First-principles data

DFT-LDA gives a nanosheet of ZrTiSnTe6 an electronic DOS in a window of about ±0.2 eV centered on the Fermi energy of 0.405 states/eV per atom.